First-principles data

Formula, Symmetry, System, Method, Remark, Result
gas-phase dissociative electron attachment e⁻ + pyrazole → C3H3N2 (SMILES C1=C[N]N=C1) + H⁻, -, -, ωB97M-V//ωB97X-D3(BJ), not checked against measurements, thermochemical onset at 0 K 3.88 eV
O migration toward the Si-terminated (10-12) face of TaSi2 from below, -, "4.9 O/nm² adlayer (5 per cell), initial state: weakest-bound atom at its most stable site up to 2.15 Å deep, final state: at its most stable surface site, others adsorbed throughout", r²SCAN+rVV10 + harmonic transition-state theory on rescaled rev-vdW-DF2 geometries and vibrations, not checked against measurements; the saddle leads to a state with a displaced host atom, log₁₀ rate constant (s⁻¹) at 200 °C 5.9; log₁₀ rate constant (s⁻¹) at 300 °C 7.2; log₁₀ rate constant (s⁻¹) at 400 °C 8.1
Si, "Fd-3m, no. 227", "(111) cleavage with Pb replacing Si atoms at the fracture plane, Γ_Pb = 1.95 nm⁻² (1 per 4 primitive 2D cells), cell charge q = 0, cleavage between atomic planes spaced by 2.36 Å, pre-cleavage state with Pb in the host", r2SCAN, -, q_Bader(Pb) -0.22 e; minimum Pb-Si distance 2.539 Å; expansion perpendicular to the sheet 0.14 Å
"H/Si(001)-(2×1), H-covered everywhere but the reaction site", -, "reaction GeCl4(g) → GeCl3* + Cl* (dissociative adsorption; GeCl3 goes to the Ge atom and Cl to the Si atom) at the two atoms of one dimer (bare Si and bare Ge), 2.36 nm² supercell", RPBE//r²SCAN+rVV10, not checked against measurements, adsorption energy before reaction (negative if bound) 0.20 eV; reaction energy relative to the separated reactants -1.89 eV
NbCl5 adsorbed on α-cristobalite SiO2(101) with 4.9 single silanols per nm², -, "coverage 0.61 per nm², intact", r²SCAN+rVV10, this method missed its lab check, E_ads (negative for stable adsorption) -1.08 eV
TiN(100) + 22.4 H/nm² (adsorbed on the bare surface), -, "removal of one surface atom as TiH(g), 0.71 nm² supercell", rev-vdW-DF2//r²SCAN+rVV10, "not checked against measurements; a rebuilt layer, which a real surface needn't reach; an upper bound", "removal energy at the easiest site found, with any ligands taken from the surface 7.82 eV"
pair of neutral C and Pt atoms in vacuum, -, "lowest state found, E(AB) − E(A) − E(B)", scalar-relativistic ωB97M-V, not checked against measurements, interaction energy at a separation of 0.2 Å 7374.2 eV; interaction energy at a separation of 0.25 Å 4535.6 eV; interaction energy at a separation of 0.3 Å 2967.6 eV; interaction energy at a separation of 0.35 Å 2000.4 eV; interaction energy at a separation of 0.4 Å 1386.5 eV; interaction energy at a separation of 0.45 Å 989.4 eV
SiCl(OSiH3) → Si(OSiH3) + Cl (gas phase), -, -, PBE0-D3(BJ)//ωB97X-D3(BJ), not checked against measurements, bond dissociation energy D_0 4.61 eV